First-principles data

TASK on r2SCAN geometries run on O-substituted SiGe (F-43m, 3.12% O occupancy on the Ge site, 7.3×10²⁰ cm⁻³), ordered alloy, periodic array of neutral dopants, at the undoped r2SCAN lattice, site symmetry mm2, no spin-orbit coupling (remark: not checked against measurements) finished: impurity scattering potential for electrons (rms matrix element times cell volume) at q = 0.57 Å⁻¹ and 0.04 eV from the conduction band edge = 22 eV Å³
HSE06 run on HfSiO4 (I41/amd), La on Hf's site, charge 0, spin 1/2, about C1 symmetry, nucleus: Si with 4 O at 1.59 to 1.65 Å, 1.65 Å from the atom with the most spin (remark: the defect's images may have set the spin's place; the isotropic part lacks core polarization) finished: ²⁹Si isotropic hf coupling (A_xx + A_yy + A_zz)/3 = 25.1 MHz, ²⁹Si anisotropic hyperfine parameter b (with A∥ = a + 2b) = -0.93 MHz
rev-vdW-DF2 run on hydroxylated monoclinic HfO2(-111), with 2.3 terminal OH and 2.3 bridging OH per nm², band of the O-H stretch of hydrogen-bonded OH bonded to two Hf (the 2nd highest in wavenumber of 3 such; one mode per cell) at the reacting site after the step O-H* + TaCl5 → O-TaCl4* + HCl, 1.3 nm² cell (remark: not checked against measurements; the product may have lower forms) finished: I_IR per cell (E ⊥ surface) = 13 km/mol
r2SCAN+rVV10 with HSE06 band edges run on cubic Mg₃CdTe₄ (P4̄3m, cubic), antimony-for-tellurium substitution (SbTe), ordered compound, μ_i set to the pure elements (remark: not checked against measurements) finished: defect formation energy with E_F halfway between the VBM and CBM = 2.03 eV, defect charge state q (E_F at midgap) = -1 e
PBEsol ΔSCF on r2SCAN+rVV10 geometries run on bare Ge(100) p(2×2) surface with tilted dimers, N atom (in NH; bonded to H, and to 2 Ge of the surface) of reacted NH (inserted into a surface Ge-Ge bond), coverage 0.78 × 10¹⁴ cm⁻² (remark: other products may be lower) finished: BE(N 1s) relative to E_vac of the surface prior to adsorption (single-line experimental calibration) = 401.96 eV
PBEsol + harmonic transition-state theory on rescaled r2SCAN geometries and vibrations run on one additional O atom incorporated in an amorphous Zr₄₁Si₁₁N₄₈ matrix, averaged over the simulated samples, no tunneling contribution (remark: not checked against measurements; a most stable site has a host atom moved to another place, and a lower one may have been missed; the glass itself settled at a site, which makes this unsure; leaves out a cell with no converged saddle; for H in metallic glasses such barriers are mostly above the measured ones; a learned potential made the glass; may be off by several orders of magnitude) finished: log₁₀[D(25 °C)/(m²/s)] = -48.3, log₁₀[D(100 °C)/(m²/s)] = -39.9, log₁₀[D(400 °C)/(m²/s)] = -25.0
r²SCAN run on ZB gallium arsenide, vacancy–zinc defect pair (VGa–ZnGa), spin magnetic moments of 2 and 1 μB in charge states 0 and -1, respectively (remark: the same atoms are lower as another defect; it has rearranged away from the named sites; the spin is unsure; one vibration describes it poorly; from an extrapolated curve; such values missed their lab check) finished: Huang–Rhys S of the final charge state 0 after a vertical transition at the geometry of charge state -1 = 26
RPBE on rescaled r2SCAN geometries run on tetragonal TiAlN₂ (I4₁/amd, tetragonal), He trapped at a vacancy of N (remark: not checked against measurements) finished: log10 of the vacancy concentration per host atom required to trap 50% of the He at 100 °C = -19.8, log10 of the vacancy concentration per host atom required to trap 50% of the He at 400 °C = -11.2, log10 of the vacancy concentration per host atom required to trap 50% of the He at 800 °C = -7.2
r2SCAN + T-matrix and Boltzmann transport run on c-indium(III) oxide, sodium-for-indium substitution (NaIn), -2 charge state on the C2 indium site, excluding phonon scattering by free carriers (remark: this method missed its lab check on dopants that give free carriers; the defect's scattering is probably a little low; the change in the bonds probably reaches beyond the atoms calculated) finished: phonon thermal conductivity at 300 K and a defect density of 1 × 10¹⁷ cm⁻³ = 13.4 W/m·K, κ_lat(300 K) at a defect concentration of 1×10¹⁸ cm⁻³ = 13.4 W/m·K, k_L (300 K, defect conc. 1e19 cm⁻³) = 13.3 W/m·K, κ_ph (T = 300 K, N_def = 1 × 10²⁰ cm⁻³) = 12.2 W/m·K, lattice thermal conductivity at 300 K for a defect concentration of 1 × 10²¹ cm⁻³ = 8.31 W/m·K
HSE06 on r2SCAN geometries run on amorphous In-Ga-Zn oxide (In:Ga:Zn = 2:1:3), O atom (bonded to 2 In and 2 Zn; 3.09 Å from the defect) at an O vacancy holding two H (charge +2; as one H on metal and a hydroxyl; the missing O was bonded to 3 In and 1 Zn; nearest metals In at 2.1 Å, In at 2.1 Å, Zn at 2.5 Å, In at 2.6 Å and Zn at 3.2 Å) (remark: such values missed their lab check; a learned potential made the glass) finished: ¹⁷O quadrupolar coupling constant C_Q = -1.02 MHz
DD-r2SCAN run on β-gallium(III) oxide, antimony-for-gallium substitution (SbGa), Ga site surrounded by 6 O atoms averaging 2.00 Å away, m_tot(q = +2) = 0 μB, m_tot(q = +1) = 1 μB (remark: one charge is never the lowest (negative U); such values missed their lab check) finished: vertical photoionization energy for electron emission from charge state +1 = 2.53 eV
r2SCAN+rVV10 run on Q³ α-cristobalite SiO₂(101) surface (4.9 SiOH nm⁻²), band of the Hf-O stretch of O bonded to Hf and Si (mixed with the Si-O stretch of O bonded to Hf and Si; one mode per cell) at the reacting site after the step Hf-O-H* + SiH3(NiPr2) → Hf-O-SiH3* + HNiPr2 (earlier: HfCl4 binds at O-H and loses Cl as HCl, then H2O replaces the grafted group's Cl with OH, releasing HCl (three times)), cell area 1.6 nm² (remark: not checked against measurements; the product may have lower forms; less sure, as it couples to atoms that were held) finished: I_IR per cell (E ⊥ surface) = 47 km/mol
harmonic transition-state theory on r2SCAN+rVV10//rev-vdW-DF2 run on reaction Rh(CH2CHCHCH2)(Cp)* → Rh(CH2CHCHCH2)* + (Cp)* on Rh(111) precovered with 10.2 O per nm², surface cell area 1.57 nm² (remark: the same calculation in rev-vdW-DF2 missed its lab check on clean surfaces' barriers; an adsorbate's ring lies on the surface, and has nearly left its metal; the saddle has no imaginary mode on a rigid slab; the slab's lower magnetic state isn't used; may be too fast, as any rise to the separated fragments isn't counted) finished: log10 of the rate constant of the forward reaction in s⁻¹ at 200 °C = 10.2, log10 of the rate constant of the forward reaction in s⁻¹ at 300 °C = 10.7, log10 of the rate constant of the forward reaction in s⁻¹ at 400 °C = 11.1
r2SCAN+rVV10 run on TiN(111) terminated by a full NH layer at the next N lattice sites, reaction N-H* + AlMe3 → N-AlMe2* + CH4 (first ligand exchange), 0.93 nm² surface cell finished: length of the newly formed Al-N bond in the product = 1.91 Å
rev-vdW-DF2 run on solid C8H20Sb2 (SMILES C[CH2][Sb]([CH2]C)[Sb]([CH2]C)[CH2]C), molecular solid, space group: P21/c, formula units per primitive cell: 4 (remark: this method missed its lab check on differences between like compounds; melting and decomposition are ignored; the crystal's bond lengths may be wrong, to judge by measurements; the crystal's vibrations may need more k-points; the crystal's structure is less sure, from a coarse mesh; this functional's sublimation energies depend on the pseudopotentials) finished: decimal logarithm of the saturated vapour pressure in Pa at 25 °C = -3.2, decimal logarithm of the saturated vapour pressure in Pa at 100 °C = 0.7, decimal logarithm of the saturated vapour pressure in Pa at 150 °C = 2.5, decimal logarithm of the saturated vapour pressure in Pa at 200 °C = 3.9, sublimation point at 1 Torr = 412 K
r2SCAN+rVV10 run on bare AlN(101̄0) surface, Si atom (in C6H16NSi; bonded to 2 H and N, and to N of the surface) of reacted SiH3(NiPr2) (split into C6H16NSi (on Al and N) and H (on Al)), coverage 1.08 × 10¹⁴ cm⁻² (remark: other products may be lower) finished: Si–H bond length = 1.48 Å, Si–N bond length = 1.87 Å, interatomic distance of the Si-N bond (adsorbate to substrate) = 1.72 Å, height relative to the topmost heavy atom of the surface before adsorption = 1.8 Å